DFT results

| Crystal | Symmetry | Theory | Elastic constant (C15) [GPa] |
|---|---|---|---|
| rhombohedral BaZnCr2O8 | R-3 | r²SCAN | -1.0 |